monoclinic Ca1 Cl2 Hg1 O2 Sn1 (Cm) by HSE06 => lattice constant a 11.99 Å, lattice constant b 3.674 Å, lattice constant c 7.697 Å, density 5.325 g/cm³, mean distance to the nearest neighbour 2.344 Å, mean distance from Sn to its 3 nearest neighbours 2.208 Å
tetragonal Br1 Cl5 Mn1 Rb2 (I4mm) by r²SCAN => lattice constant a 7.094 Å, lattice constant c 9.925 Å